Computed values

formula, case, functional, remark, ¹⁷O quadrupolar coupling constant C_Q [MHz]
low-density a-InGaZnO4 (ρ = 5.53 g/cm³), "O atom (bonded to 1 In and 2 Ga; 2.98 Å from the defect) at interstitial H (charge -1; as H on metal; nearest metals In at 1.7 Å, Zn at 2.7 Å, In at 2.7 Å, Zn at 3.9 Å and Ga at 3.9 Å)", HSE06 on r2SCAN geometries, such values missed their lab check; a learned potential made the glass; usually not the lowest form at this charge; includes a lasting rearrangement of the glass, 6.73